Relaxed structures from a DFT study of cyclo[CH2CH2CH2CH2CH2CH2CH2CH] adsorbed on Al/Cu-terminated η2-CuAl(001) (axes b < c < a)

They can include metastable forms and reference structures, such as a clean host or a free molecule. Learned potentials proposed many of the starting structures, and made any amorphous part.

A slab (Al60C8Cu55H15), relaxed in rev-vdW-DF2 with the first 80 atoms held:
138
Lattice="11.861 0 0 -5.7262 10.3872 0 0 0 30" pbc="T T F"
Al 3.222 1.439 6
Cu 5.719 1.651 6.026
Al -0.295 3.516 6
Cu 2.202 3.728 6.026
Al 8.048 5.594 6
Cu -1.315 5.806 6.026
Al 4.531 7.671 6
Cu 7.028 7.883 6.026
Al 1.013 9.749 6
Cu 3.511 9.961 6.026
Al 8.217 1.863 6.053
Al 4.699 3.94 6.053
Al 1.182 6.018 6.053
Al -2.335 8.095 6.053
Al 6.008 10.173 6.053
Cu 1.074 1.818 7.314
Cu 9.417 3.895 7.314
Cu 5.9 5.973 7.314
Cu 2.382 8.05 7.314
Cu -1.135 10.128 7.314
Cu 10.333 1.429 7.399
Cu 6.815 3.507 7.399
Cu 3.298 5.584 7.399
Cu -0.219 7.662 7.399
Cu -3.737 9.739 7.399
Al 5.745 1.694 8.638
Al 2.228 3.772 8.638
Al -1.29 5.849 8.638
Al 7.054 7.926 8.638
Al 3.536 10.004 8.638
Al 2.954 0.985 8.86
Al -0.563 3.063 8.86
Al 7.78 5.14 8.86
Al 4.263 7.217 8.86
Al 0.745 9.295 8.86
Al 0.163 0.276 9.083
Al 8.507 2.353 9.083
Al 4.989 4.431 9.083
Al 1.472 6.508 9.083
Al -2.046 8.586 9.083
Cu 7.436 0.541 10.321
Cu 3.919 2.618 10.321
Cu 0.401 4.696 10.321
Cu -3.116 6.773 10.321
Cu 5.227 8.851 10.321
Cu 4.834 0.152 10.406
Cu 1.317 2.229 10.406
Cu -2.201 4.307 10.406
Cu 6.143 6.384 10.406
Cu 2.625 8.462 10.406
Al 9.552 0.107 11.668
Cu 0.189 0.319 11.694
Al 2.686 0.531 11.72
Al 6.035 2.185 11.668
Cu 8.532 2.397 11.694
Al -0.832 2.608 11.72
Al 2.517 4.262 11.668
Cu 5.015 4.474 11.694
Al 7.512 4.686 11.72
Al -1 6.34 11.668
Cu 1.497 6.551 11.694
Al 3.995 6.763 11.72
Al -4.518 8.417 11.668
Cu -2.02 8.629 11.694
Al 0.477 8.841 11.72
Cu 7.404 0.486 12.982
Cu 3.886 2.564 12.982
Cu 0.369 4.641 12.982
Cu -3.148 6.718 12.982
Cu 5.195 8.796 12.982
Cu 4.802 0.097 13.067
Cu 1.284 2.175 13.067
Cu -2.233 4.252 13.067
Cu 6.111 6.33 13.067
Cu 2.593 8.407 13.067
Al 0.214 0.362 14.305
Al 8.557 2.44 14.305
Al 5.04 4.517 14.305
Al 1.523 6.595 14.305
Al -1.995 8.672 14.305
Al 5.779 1.766 14.534
Al -1.243 5.918 14.529
Al 7.092 7.995 14.533
Al 3.574 10.069 14.539
Al 2.239 3.787 14.615
Al 3.012 1.008 14.737
Al -0.57 3.12 14.729
Al 4.295 7.269 14.747
Al 7.811 5.197 14.759
Al 0.779 9.348 14.757
Cu 3.221 5.459 16.048
Cu 10.257 1.294 16.072
Cu 6.739 3.377 16.064
Cu -0.3 7.535 16.067
Cu -3.816 9.606 16.066
Cu 7.691 0.988 16.179
Cu 4.16 3.083 16.189
Cu 0.686 5.132 16.176
Cu -2.852 7.217 16.173
Cu 5.499 9.314 16.193
Al 0.642 1.072 17.085
Al 8.941 3.085 17.108
Al 5.419 5.159 17.104
Al 1.891 7.227 17.127
Al -1.621 9.322 17.117
Cu 3.056 1.168 17.226
Cu -0.456 3.238 17.21
Cu 4.364 7.388 17.245
Al 5.511 1.343 17.323
Cu 7.885 5.305 17.268
Al -1.49 5.483 17.306
Al 6.835 7.551 17.31
Cu 0.836 9.465 17.267
Al 3.307 9.626 17.314
Al 2.082 3.536 17.67
H 1.407 6.011 19.402
H 3.168 6.013 19.386
H -0.341 2.97 19.522
C 2.366 4.046 19.621
H 3.425 3.745 19.765
C 2.3 5.557 19.893
H -0.473 5.326 20.036
H 1.806 2.1 20.355
C 0.021 3.268 20.533
C 1.546 3.154 20.568
C -0.601 4.624 20.882
H -1.69 4.474 20.965
H -0.392 2.508 21.223
H 0.502 7.179 21.325
C 2.317 6.022 21.368
H 2.961 6.915 21.436
H 1.883 3.32 21.61
H 2.806 5.254 21.993
C 0.957 6.4 21.967
C -0.073 5.282 22.172
H -0.923 5.719 22.72
H 0.347 4.509 22.84
H 1.137 6.883 22.943

A slab (Al60C8Cu55H15), relaxed in rev-vdW-DF2 with the first 80 atoms held:
138
Lattice="11.861 0 0 -5.7262 10.3872 0 0 0 30" pbc="T T F"
Al 3.222 1.439 6
Cu 5.719 1.651 6.026
Al -0.295 3.516 6
Cu 2.202 3.728 6.026
Al 8.048 5.594 6
Cu -1.315 5.806 6.026
Al 4.531 7.671 6
Cu 7.028 7.883 6.026
Al 1.013 9.749 6
Cu 3.511 9.961 6.026
Al 8.217 1.863 6.053
Al 4.699 3.94 6.053
Al 1.182 6.018 6.053
Al -2.335 8.095 6.053
Al 6.008 10.173 6.053
Cu 1.074 1.818 7.314
Cu 9.417 3.895 7.314
Cu 5.9 5.973 7.314
Cu 2.382 8.05 7.314
Cu -1.135 10.128 7.314
Cu 10.333 1.429 7.399
Cu 6.815 3.507 7.399
Cu 3.298 5.584 7.399
Cu -0.219 7.662 7.399
Cu -3.737 9.739 7.399
Al 5.745 1.694 8.638
Al 2.228 3.772 8.638
Al -1.29 5.849 8.638
Al 7.054 7.926 8.638
Al 3.536 10.004 8.638
Al 2.954 0.985 8.86
Al -0.563 3.063 8.86
Al 7.78 5.14 8.86
Al 4.263 7.217 8.86
Al 0.745 9.295 8.86
Al 0.163 0.276 9.083
Al 8.507 2.353 9.083
Al 4.989 4.431 9.083
Al 1.472 6.508 9.083
Al -2.046 8.586 9.083
Cu 7.436 0.541 10.321
Cu 3.919 2.618 10.321
Cu 0.401 4.696 10.321
Cu -3.116 6.773 10.321
Cu 5.227 8.851 10.321
Cu 4.834 0.152 10.406
Cu 1.317 2.229 10.406
Cu -2.201 4.307 10.406
Cu 6.143 6.384 10.406
Cu 2.625 8.462 10.406
Al 9.552 0.107 11.668
Cu 0.189 0.319 11.694
Al 2.686 0.531 11.72
Al 6.035 2.185 11.668
Cu 8.532 2.397 11.694
Al -0.832 2.608 11.72
Al 2.517 4.262 11.668
Cu 5.015 4.474 11.694
Al 7.512 4.686 11.72
Al -1 6.34 11.668
Cu 1.497 6.551 11.694
Al 3.995 6.763 11.72
Al -4.518 8.417 11.668
Cu -2.02 8.629 11.694
Al 0.477 8.841 11.72
Cu 7.404 0.486 12.982
Cu 3.886 2.564 12.982
Cu 0.369 4.641 12.982
Cu -3.148 6.718 12.982
Cu 5.195 8.796 12.982
Cu 4.802 0.097 13.067
Cu 1.284 2.175 13.067
Cu -2.233 4.252 13.067
Cu 6.111 6.33 13.067
Cu 2.593 8.407 13.067
Al 0.214 0.362 14.305
Al 8.557 2.44 14.305
Al 5.04 4.517 14.305
Al 1.523 6.595 14.305
Al -1.995 8.672 14.305
Al 5.785 1.761 14.537
Al 2.266 3.839 14.538
Al -1.253 5.919 14.533
Al 3.578 10.072 14.532
Al 7.065 7.939 14.611
Al 2.989 1.045 14.75
Al 7.833 5.158 14.73
Al 4.255 7.274 14.736
Al -0.53 3.114 14.757
Al 0.774 9.349 14.758
Cu -3.812 9.619 16.026
Cu 10.256 1.297 16.069
Cu 6.731 3.375 16.073
Cu 3.224 5.447 16.072
Cu -0.295 7.527 16.07
Cu 7.703 0.981 16.181
Cu 4.188 3.077 16.199
Cu 0.659 5.14 16.179
Cu -2.876 7.227 16.166
Cu 5.505 9.276 16.151
Al 0.584 0.983 17.134
Al 8.933 3.085 17.113
Al 5.455 5.221 17.118
Al 1.909 7.234 17.115
Al -1.619 9.31 17.103
Cu 7.882 5.317 17.214
Cu 4.369 7.392 17.226
Cu 3.051 1.147 17.258
Al 5.526 1.315 17.314
Cu -0.471 3.228 17.266
Al 1.998 3.389 17.312
Al -1.522 5.495 17.318
Cu 0.85 9.456 17.267
Al 3.342 9.627 17.318
Al 6.89 7.676 17.636
H -5.443 10.212 19.141
H -3.433 8.742 19.244
C -4.439 8.337 19.478
H 8.131 6.352 19.904
C 6.557 9.482 19.982
H 2.766 0.317 20.056
H 5.531 9.124 20.189
C 7.596 7.161 20.441
H -1.825 8.192 20.532
H 6.606 6.738 20.698
C 2.436 0.283 21.113
H 0.341 0.843 21.221
C -4.785 10.305 21.178
H 2.564 1.313 21.485
C -2.207 8.293 21.565
C -3.479 7.44 21.742
C -2.342 9.78 21.931
H -1.335 10.232 21.886
H -4.997 9.774 22.119
H -3.202 6.461 22.169
H -1.412 7.88 22.208
H -4.133 7.912 22.491
H -2.652 9.84 22.991

A slab (Al60C8Cu55H15), relaxed in rev-vdW-DF2 with the first 80 atoms held:
138
Lattice="11.861 0 0 -5.7262 10.3872 0 0 0 30" pbc="T T F"
Al 3.222 1.439 6
Cu 5.719 1.651 6.026
Al -0.295 3.516 6
Cu 2.202 3.728 6.026
Al 8.048 5.594 6
Cu -1.315 5.806 6.026
Al 4.531 7.671 6
Cu 7.028 7.883 6.026
Al 1.013 9.749 6
Cu 3.511 9.961 6.026
Al 8.217 1.863 6.053
Al 4.699 3.94 6.053
Al 1.182 6.018 6.053
Al -2.335 8.095 6.053
Al 6.008 10.173 6.053
Cu 1.074 1.818 7.314
Cu 9.417 3.895 7.314
Cu 5.9 5.973 7.314
Cu 2.382 8.05 7.314
Cu -1.135 10.128 7.314
Cu 10.333 1.429 7.399
Cu 6.815 3.507 7.399
Cu 3.298 5.584 7.399
Cu -0.219 7.662 7.399
Cu -3.737 9.739 7.399
Al 5.745 1.694 8.638
Al 2.228 3.772 8.638
Al -1.29 5.849 8.638
Al 7.054 7.926 8.638
Al 3.536 10.004 8.638
Al 2.954 0.985 8.86
Al -0.563 3.063 8.86
Al 7.78 5.14 8.86
Al 4.263 7.217 8.86
Al 0.745 9.295 8.86
Al 0.163 0.276 9.083
Al 8.507 2.353 9.083
Al 4.989 4.431 9.083
Al 1.472 6.508 9.083
Al -2.046 8.586 9.083
Cu 7.436 0.541 10.321
Cu 3.919 2.618 10.321
Cu 0.401 4.696 10.321
Cu -3.116 6.773 10.321
Cu 5.227 8.851 10.321
Cu 4.834 0.152 10.406
Cu 1.317 2.229 10.406
Cu -2.201 4.307 10.406
Cu 6.143 6.384 10.406
Cu 2.625 8.462 10.406
Al 9.552 0.107 11.668
Cu 0.189 0.319 11.694
Al 2.686 0.531 11.72
Al 6.035 2.185 11.668
Cu 8.532 2.397 11.694
Al -0.832 2.608 11.72
Al 2.517 4.262 11.668
Cu 5.015 4.474 11.694
Al 7.512 4.686 11.72
Al -1 6.34 11.668
Cu 1.497 6.551 11.694
Al 3.995 6.763 11.72
Al -4.518 8.417 11.668
Cu -2.02 8.629 11.694
Al 0.477 8.841 11.72
Cu 7.404 0.486 12.982
Cu 3.886 2.564 12.982
Cu 0.369 4.641 12.982
Cu -3.148 6.718 12.982
Cu 5.195 8.796 12.982
Cu 4.802 0.097 13.067
Cu 1.284 2.175 13.067
Cu -2.233 4.252 13.067
Cu 6.111 6.33 13.067
Cu 2.593 8.407 13.067
Al 0.214 0.362 14.305
Al 8.557 2.44 14.305
Al 5.04 4.517 14.305
Al 1.523 6.595 14.305
Al -1.995 8.672 14.305
Al 5.78 1.765 14.534
Al -1.243 5.923 14.521
Al 7.092 7.995 14.533
Al 3.574 10.069 14.54
Al 2.241 3.786 14.613
Al 3.011 1.007 14.737
Al -0.57 3.12 14.729
Al 4.295 7.269 14.746
Al 7.812 5.195 14.758
Al 0.778 9.348 14.757
Cu 3.22 5.459 16.047
Cu 10.257 1.294 16.074
Cu 6.738 3.375 16.065
Cu -0.301 7.533 16.068
Cu -3.818 9.607 16.067
Cu 7.691 0.985 16.181
Cu 4.16 3.079 16.185
Cu 0.682 5.127 16.162
Cu -2.856 7.217 16.173
Cu 5.497 9.313 16.194
Al 0.64 1.074 17.089
Al 8.938 3.08 17.115
Al 5.414 5.156 17.107
Al 1.885 7.216 17.139
Al -1.623 9.319 17.119
Cu 3.055 1.167 17.227
Cu -0.457 3.241 17.215
Cu 4.361 7.385 17.245
Al 5.51 1.339 17.322
Cu 7.881 5.303 17.267
Al -1.497 5.478 17.287
Al 6.831 7.549 17.31
Cu 0.834 9.46 17.269
Al 3.303 9.62 17.313
Al 2.087 3.537 17.662
H 1.336 5.976 19.207
H 3.071 6.106 19.49
H -0.295 3.186 19.576
C 2.366 4.084 19.605
H 3.448 3.873 19.732
H -0.62 5.539 19.863
C 2.166 5.59 19.852
H 1.974 2.088 20.262
C 0.112 3.096 20.609
C 1.647 3.103 20.554
H -0.2 2.095 20.954
C -0.656 5.572 20.972
H 0.302 7.498 20.982
H -1.637 6.014 21.212
C 1.868 6.047 21.296
C -0.601 4.128 21.498
C 0.425 6.524 21.492
H 2.023 3.228 21.589
H -1.637 3.772 21.627
H 2.548 6.869 21.573
H 2.09 5.228 21.998
H -0.153 4.112 22.509
H 0.249 6.714 22.565

A slab (Al60C8Cu55H15), relaxed in rev-vdW-DF2 with the first 80 atoms held:
138
Lattice="11.861 0 0 -5.7262 10.3872 0 0 0 30" pbc="T T F"
Al 3.222 1.439 6
Cu 5.719 1.651 6.026
Al -0.295 3.516 6
Cu 2.202 3.728 6.026
Al 8.048 5.594 6
Cu -1.315 5.806 6.026
Al 4.531 7.671 6
Cu 7.028 7.883 6.026
Al 1.013 9.749 6
Cu 3.511 9.961 6.026
Al 8.217 1.863 6.053
Al 4.699 3.94 6.053
Al 1.182 6.018 6.053
Al -2.335 8.095 6.053
Al 6.008 10.173 6.053
Cu 1.074 1.818 7.314
Cu 9.417 3.895 7.314
Cu 5.9 5.973 7.314
Cu 2.382 8.05 7.314
Cu -1.135 10.128 7.314
Cu 10.333 1.429 7.399
Cu 6.815 3.507 7.399
Cu 3.298 5.584 7.399
Cu -0.219 7.662 7.399
Cu -3.737 9.739 7.399
Al 5.745 1.694 8.638
Al 2.228 3.772 8.638
Al -1.29 5.849 8.638
Al 7.054 7.926 8.638
Al 3.536 10.004 8.638
Al 2.954 0.985 8.86
Al -0.563 3.063 8.86
Al 7.78 5.14 8.86
Al 4.263 7.217 8.86
Al 0.745 9.295 8.86
Al 0.163 0.276 9.083
Al 8.507 2.353 9.083
Al 4.989 4.431 9.083
Al 1.472 6.508 9.083
Al -2.046 8.586 9.083
Cu 7.436 0.541 10.321
Cu 3.919 2.618 10.321
Cu 0.401 4.696 10.321
Cu -3.116 6.773 10.321
Cu 5.227 8.851 10.321
Cu 4.834 0.152 10.406
Cu 1.317 2.229 10.406
Cu -2.201 4.307 10.406
Cu 6.143 6.384 10.406
Cu 2.625 8.462 10.406
Al 9.552 0.107 11.668
Cu 0.189 0.319 11.694
Al 2.686 0.531 11.72
Al 6.035 2.185 11.668
Cu 8.532 2.397 11.694
Al -0.832 2.608 11.72
Al 2.517 4.262 11.668
Cu 5.015 4.474 11.694
Al 7.512 4.686 11.72
Al -1 6.34 11.668
Cu 1.497 6.551 11.694
Al 3.995 6.763 11.72
Al -4.518 8.417 11.668
Cu -2.02 8.629 11.694
Al 0.477 8.841 11.72
Cu 7.404 0.486 12.982
Cu 3.886 2.564 12.982
Cu 0.369 4.641 12.982
Cu -3.148 6.718 12.982
Cu 5.195 8.796 12.982
Cu 4.802 0.097 13.067
Cu 1.284 2.175 13.067
Cu -2.233 4.252 13.067
Cu 6.111 6.33 13.067
Cu 2.593 8.407 13.067
Al 0.214 0.362 14.305
Al 8.557 2.44 14.305
Al 5.04 4.517 14.305
Al 1.523 6.595 14.305
Al -1.995 8.672 14.305
Al 5.783 1.76 14.539
Al 2.267 3.837 14.539
Al -1.252 5.922 14.529
Al 3.581 10.073 14.529
Al 7.061 7.939 14.614
Al 2.986 1.04 14.745
Al 7.835 5.16 14.734
Al 4.254 7.275 14.734
Al -0.532 3.116 14.757
Al 0.777 9.348 14.757
Cu -3.812 9.613 16.041
Cu 10.254 1.297 16.071
Cu 6.731 3.378 16.073
Cu 3.225 5.448 16.073
Cu -0.297 7.529 16.071
Cu 7.701 0.982 16.177
Cu 4.191 3.08 16.196
Cu 0.659 5.14 16.177
Cu -2.879 7.228 16.161
Cu 5.51 9.278 16.16
Al 0.587 0.991 17.122
Al 8.931 3.087 17.114
Al 5.46 5.228 17.115
Al 1.909 7.234 17.114
Al -1.625 9.302 17.122
Cu 3.053 1.154 17.244
Cu 7.881 5.323 17.222
Cu 4.374 7.394 17.221
Al 5.523 1.311 17.312
Cu -0.472 3.229 17.266
Al 1.999 3.393 17.312
Al -1.525 5.492 17.308
Cu 0.846 9.455 17.266
Al 3.336 9.626 17.307
Al 6.912 7.689 17.669
H 0.74 0.024 19.256
H -2.55 8.974 19.258
H -2.723 7.254 19.596
C 7.268 8.295 19.59
H 5.452 9.429 19.591
C -3.095 8.245 19.91
C 6.499 9.583 19.908
H 2.724 0.606 19.972
H 6.784 7.477 20.165
C 2.772 0.691 21.075
H 0.939 1.786 21.191
H -1.109 10.004 21.197
H 3.326 1.629 21.255
C -2.638 8.501 21.364
C -5.363 10.108 21.361
H 11.216 0.099 21.597
C 1.358 0.863 21.632
H -1.819 7.801 21.602
C -2.121 9.924 21.635
H -3.456 8.241 22.052
H 6.667 9.268 22.051
H 1.412 1.044 22.72
H -1.991 10.06 22.724

A slab (Al60C8Cu55H15), relaxed in rev-vdW-DF2 with the first 80 atoms held:
138
Lattice="11.861 0 0 -5.7262 10.3872 0 0 0 30" pbc="T T F"
Al 3.222 1.439 6
Cu 5.719 1.651 6.026
Al -0.295 3.516 6
Cu 2.202 3.728 6.026
Al 8.048 5.594 6
Cu -1.315 5.806 6.026
Al 4.531 7.671 6
Cu 7.028 7.883 6.026
Al 1.013 9.749 6
Cu 3.511 9.961 6.026
Al 8.217 1.863 6.053
Al 4.699 3.94 6.053
Al 1.182 6.018 6.053
Al -2.335 8.095 6.053
Al 6.008 10.173 6.053
Cu 1.074 1.818 7.314
Cu 9.417 3.895 7.314
Cu 5.9 5.973 7.314
Cu 2.382 8.05 7.314
Cu -1.135 10.128 7.314
Cu 10.333 1.429 7.399
Cu 6.815 3.507 7.399
Cu 3.298 5.584 7.399
Cu -0.219 7.662 7.399
Cu -3.737 9.739 7.399
Al 5.745 1.694 8.638
Al 2.228 3.772 8.638
Al -1.29 5.849 8.638
Al 7.054 7.926 8.638
Al 3.536 10.004 8.638
Al 2.954 0.985 8.86
Al -0.563 3.063 8.86
Al 7.78 5.14 8.86
Al 4.263 7.217 8.86
Al 0.745 9.295 8.86
Al 0.163 0.276 9.083
Al 8.507 2.353 9.083
Al 4.989 4.431 9.083
Al 1.472 6.508 9.083
Al -2.046 8.586 9.083
Cu 7.436 0.541 10.321
Cu 3.919 2.618 10.321
Cu 0.401 4.696 10.321
Cu -3.116 6.773 10.321
Cu 5.227 8.851 10.321
Cu 4.834 0.152 10.406
Cu 1.317 2.229 10.406
Cu -2.201 4.307 10.406
Cu 6.143 6.384 10.406
Cu 2.625 8.462 10.406
Al 9.552 0.107 11.668
Cu 0.189 0.319 11.694
Al 2.686 0.531 11.72
Al 6.035 2.185 11.668
Cu 8.532 2.397 11.694
Al -0.832 2.608 11.72
Al 2.517 4.262 11.668
Cu 5.015 4.474 11.694
Al 7.512 4.686 11.72
Al -1 6.34 11.668
Cu 1.497 6.551 11.694
Al 3.995 6.763 11.72
Al -4.518 8.417 11.668
Cu -2.02 8.629 11.694
Al 0.477 8.841 11.72
Cu 7.404 0.486 12.982
Cu 3.886 2.564 12.982
Cu 0.369 4.641 12.982
Cu -3.148 6.718 12.982
Cu 5.195 8.796 12.982
Cu 4.802 0.097 13.067
Cu 1.284 2.175 13.067
Cu -2.233 4.252 13.067
Cu 6.111 6.33 13.067
Cu 2.593 8.407 13.067
Al 0.214 0.362 14.305
Al 8.557 2.44 14.305
Al 5.04 4.517 14.305
Al 1.523 6.595 14.305
Al -1.995 8.672 14.305
Al 5.782 1.768 14.531
Al -1.244 5.916 14.529
Al 7.093 7.992 14.538
Al 3.576 10.07 14.537
Al 2.234 3.787 14.617
Al 3.006 1.004 14.727
Al -0.572 3.125 14.738
Al 4.297 7.27 14.748
Al 7.811 5.193 14.756
Al 0.776 9.35 14.755
Cu 10.26 1.296 16.07
Cu 6.736 3.377 16.071
Cu 3.225 5.456 16.056
Cu -0.299 7.531 16.063
Cu -3.821 9.607 16.071
Cu 7.694 0.99 16.175
Cu 4.157 3.076 16.166
Cu 0.688 5.128 16.178
Cu -2.852 7.213 16.176
Cu 5.5 9.312 16.194
Al 0.635 1.077 17.105
Al 8.946 3.082 17.113
Al 5.41 5.148 17.136
Al 1.902 7.239 17.1
Al -1.62 9.315 17.115
Cu 3.059 1.16 17.204
Cu -0.448 3.242 17.23
Cu 4.364 7.389 17.249
Al 5.511 1.339 17.31
Cu 7.88 5.301 17.266
Al -1.492 5.472 17.31
Al 6.833 7.545 17.313
Cu 0.837 9.467 17.261
Al 3.31 9.633 17.31
Al 2.093 3.542 17.675
H 1.213 6.35 19.159
H 4.31 5.009 19.42
H 4.565 3.267 19.519
C 2.498 3.799 19.652
H 3.474 6.859 19.864
H 2.331 2.745 19.963
C 3.972 4.092 19.955
H 0.46 4.245 20.184
C 1.447 6.141 20.231
C 1.468 4.626 20.433
C 2.691 6.942 20.64
H 2.406 8.008 20.637
H 0.576 6.544 20.779
H 5.299 6.173 21.328
C 4.36 4.238 21.445
H 1.586 4.431 21.517
H 5.319 3.717 21.606
C 4.536 5.674 21.956
C 3.295 6.576 22.009
H 3.622 3.704 22.07
H 3.592 7.505 22.522
H 2.525 6.115 22.653
H 4.966 5.624 22.971
